When perovskite SrTiO3 with 1 Mg and 2 Nb both substituting for Ti per 8 formula units (most favorable arrangement found, cell and ions relaxed, space group P1, referred to pseudo-cubic axes a ≤ b ≤ c) is calculated with PBEsol on r²SCAN+rVV10 geometries (remark: not checked against measurements; its symmetry isn't settled), the avg. Nb Born effective charge (BEC, aa component) is 6.98 e, the mean niobium dynamical effective charge along the b axis is 6.97 e, the mean niobium Born dynamical charge along c is 7.99 e, the avg. Ti Born effective charge (BEC, aa component) is 7.06 e, the mean titanium dynamical effective charge along the b axis is 7.04 e and the mean titanium Born dynamical charge along c is 6.34 e.